Task: estimate the DFT-r2SCAN result for GaInN4Sc2 [Pm].
Answer: energy of formation -1.1 eV/atom

Task: estimate the DFT-PBEsol result for AlGa3S2Se4 [Cm].
Answer: lowest optical phonon at the zone centre (negative if imaginary) 54.74 cm⁻¹

Q: What does DFT-HSE06 give for SnGe5 [P3m1] (at 1.5 GPa)?
A: The density of states within about 0.2 eV of the Fermi level is 0.015 states/eV per atom.

Task: estimate the DFT-r2SCAN result for F2LaLu3N2Se2 [Cm] ((010) in-plane biaxial strain of +1%, no out-of-plane cell relaxation).
Answer: energy relative to the unstrained cell 1.862 meV/atom and mean in-plane stress, positive in tension 1.531 GPa

Task: estimate the WC result for AsCuGa2Te2 [I-4m2].
Answer: volume 26 Å³/atom

Q: What does DFT-PBEsol give for In2O6SnSr [R3]?
A: The mean electron mass is 0.22 m_e.

Task: estimate the DFT-r2SCAN result for Co3Si [P6_3/mmc] ((10-10) in-plane biaxial strain of +1%) (remark: without LO-TO splitting).
Answer: top optical phonon 358 cm-1

Task: estimate the DFT-PBEsol result for PdZr [P4/nmm] (remark: without LO-TO splitting).
Answer: top optical phonon 212 cm-1

Task: estimate the DFT-r2SCAN result for gamma-AlTi.
Answer: density 3.871 g/cm³, mean distance to the nearest neighbour 2.810 Å, lattice constant a 2.810 Å, lattice constant c 4.066 Å and mean distance from the Ti site to its 12 nearest neighbours 2.832 Å
Measurements on AlTi (tetragonal P4/mmm) find a = 2.826, c = 4.074 Å (phase in multiphase Dy-doped Ti-Al alloy, XRD Rietveld refinement). Measurements on AlTi (γ, tetragonal, P4/mmm) find a density of 3.84 g/cm³.

Task: estimate the SevenNet-0 (machine-learned potential) result for AuCsMgTe2 [Cmme] ((010) in-plane biaxial strain of +3%, no out-of-plane cell relaxation).
Answer: energy relative to the unstrained cell 5.164 meV/atom and mean in-plane stress, positive in tension 0.666 GPa

Q: What does DFT-PBEsol give for Mo2Ru2CN [Pm]?
A: The longitudinal speed of sound in a polycrystal is 7.048 km/s, the transverse speed of sound in a polycrystal is 3.685 km/s and the elastic Debye temperature is 546.8 K.

Q: What does MACE-MPA-0 (machine-learned potential) give for V5Ni [P2/m]?
A: The volume is 13 Å³/atom.